ReZrSe4 (P-1, No. 2), neutral zirconium antisite on the rhenium site (Zr_Re), simulation box of 36 atoms by rVV10 (remark: doubtful: the cell isn't fully relaxed) -> density of states within about 0.4 eV of the Fermi level 0.424 states/eV per atom
Ga2ZnCuLa (I-4m2, No. 119) by r2SCAN+SOC -> density of states within about 0.2 eV of the Fermi level 0.377 states/eV per atom
Zr6Hf18N11F (Cm, No. 8) by optB88-vdW -> density of states within about 0.4 eV of the Fermi level 0.656 states/eV per atom
MnSc2MgO6 (R-3, No. 148), (11-20) facet, 5.3 Å thin film by hybrid DFT (HSE06) -> net magnetic moment 0.30 μB per atom
SnCu2Zr (P6_3/mmc, No. 194), zirconium-site tantalum (Ta_Zr), sublattice concentration 1/8 by DFT-PBEsol -> substitution energy 2.25 eV
Ga4CoIr3Y2 (P-4m2, No. 115), neutral gallium vacancy (V_Ga) (site 3 of 3), 30-atom simulation cell, with respect to the elemental phases by PET-OMAD-S (machine-learned potential) -> formation energy 1.47 eV
ζ-Fe2N-type W2C, tungsten-site molybdenum (Mo_W), sublattice concentration 1/16 by HISS -> density of states within about 0.4 eV of the Fermi level 0.380 states/eV per atom
Co5Fe3 (R-3m, No. 166) by PBEsol+DMFT -> largest lasting moment of a d shell in the paramagnet 2.405 μB, largest instantaneous moment of a d shell 2.675 μB